* tetragonal stannous oxide: rev-vdW-DF2 unit-cell parameter a 3.846 Å, cell length c 4.846 Å, ρ_calc 6.242 g/cm3, mean distance to the closest neighbouring atom 2.246 Å, average layer-to-layer distance 4.846 Å [lab value: a = 3.802, c = 4.836 Å (litharge type (B10), 299 K), density = 6.446 g/cm³ (tetragonal, 273 K)]
* MoWGeSi3 (Pm, monoclinic): PBEsol unit-cell parameter a 6.456 Å, unit cell dimension b 3.225 Å, cell length c 7.918 Å, ρ_calc 8.795 g/cm3, mean distance to the closest neighbouring atom 2.595 Å, angle β between the conventional lattice vectors a and c 90.00 °